Simulation summary

bcc Na (100)/tetragonal FePd (001); r2SCAN+rVV10; work of separation 1.44 J/m²; shortest distance across 2.85 Å; contact potential -1.98 eV
fcc Ag (100)/orthorhombic IrSi (011); r2SCAN+rVV10; work of separation 2.30 J/m²; shortest distance across 2.46 Å; contact potential -0.644 eV
zinc-blende BeTe (110)/orthorhombic GeSe (100); r2SCAN+rVV10; work of separation 0.252 J/m²; shortest distance across 3.50 Å; interface dipole -0.157 eV
monoclinic NbTe₂ (101̄)/orthorhombic Y₃TaO₇ (010); r2SCAN+rVV10 (remark: this method failed a lab check: work of separation); work of separation 0.613 J/m²
cubic Xe (100)/cubic GeTe (100); r2SCAN+rVV10; work of separation 0.178 J/m²; shortest distance across 4.25 Å; interface dipole -0.158 eV
Fm-3m Au(111) on I4/mmm Ca2ZnN2(110), fit 2; r2SCAN+rVV10 (remark: this method failed a lab check: work of separation); work of separation 1.28 J/m²
R3m InSe(0001) on P63/mmc InGaO3(0001); r2SCAN+rVV10; work of separation 0.248 J/m²; shortest distance across 3.23 Å; interface dipole -0.324 eV
hexagonal SrP (101̄0)/monoclinic BiVO₄ (110), lattice match 2; r2SCAN+rVV10; work of separation 1.08 J/m²; shortest distance across 2.46 Å; interface dipole -1.01 eV